First-principles data

Calculations on ordered CoGe₀.₂₅Si₀.₇₅ in R3 (-3% biaxial strain parallel to (101̄0), zero out-of-plane strain) with DFT-PBEsol yield a strain energy per atom of 36.08 meV/atom and a mean in-plane stress σ_∥ (positive = tensile) of -19.08 GPa.
Calculations on B1 PbTe (under biaxial strain of -1% in the (001) plane) with GFN1-xTB (tight binding) yield a strain energy per atom of 5.978 meV/atom and a mean in-plane stress σ_∥ (positive = tensile) of -3.228 GPa.